Computed values

Ba6Te5S in No. 12, at 600 K
functional: r²SCAN+rVV10
upper cut-off frequency enclosing 50% of the integrated spectral thermal conductivity κ(ω) for 100 nm grains: 40 1/cm
upper cut-off frequency enclosing 90% of the integrated spectral thermal conductivity κ(ω) for 100 nm grains: 80 1/cm

wadeite-type Rb2SnSi3O9, at 600 K
functional: r2SCAN
upper cut-off frequency enclosing 50% of the integrated spectral thermal conductivity κ(ω) for 100 nm grains: 59 1/cm
upper cut-off frequency enclosing 90% of the integrated spectral thermal conductivity κ(ω) for 100 nm grains: 432 1/cm

AgCoF6 in No. 2, at 300 K
functional: r²SCAN+U+rVV10
upper cut-off frequency enclosing 50% of the integrated spectral thermal conductivity κ(ω) for 100 nm grains: 61 1/cm
upper cut-off frequency enclosing 90% of the integrated spectral thermal conductivity κ(ω) for 100 nm grains: 176 1/cm

AuGaS2 in No. 9, at 300 K
functional: r2SCAN
upper cut-off frequency enclosing 50% of the integrated spectral thermal conductivity κ(ω) for 100 nm grains: 36 1/cm
upper cut-off frequency enclosing 90% of the integrated spectral thermal conductivity κ(ω) for 100 nm grains: 121 1/cm

LiMnO(AsO4) in P-1, at 300 K
functional: r²SCAN+U
upper cut-off frequency enclosing 50% of the integrated spectral thermal conductivity κ(ω) for 100 nm grains: 102 1/cm
upper cut-off frequency enclosing 90% of the integrated spectral thermal conductivity κ(ω) for 100 nm grains: 351 1/cm

Bi2NiO6 in No. 58, at 600 K
functional: r²SCAN+U
upper cut-off frequency enclosing 50% of the integrated spectral thermal conductivity κ(ω) for 100 nm grains: 71 1/cm
upper cut-off frequency enclosing 90% of the integrated spectral thermal conductivity κ(ω) for 100 nm grains: 139 1/cm

BaLa2O4 in Fd-3m, at 600 K
functional: r2SCAN
upper cut-off frequency enclosing 50% of the integrated spectral thermal conductivity κ(ω) for 100 nm grains: 50 1/cm
upper cut-off frequency enclosing 90% of the integrated spectral thermal conductivity κ(ω) for 100 nm grains: 129 1/cm

Cr in Pm-3n, at 300 K
functional: r2SCAN
upper cut-off frequency enclosing 50% of the integrated spectral thermal conductivity κ(ω) for 100 nm grains: 186 1/cm
upper cut-off frequency enclosing 90% of the integrated spectral thermal conductivity κ(ω) for 100 nm grains: 277 1/cm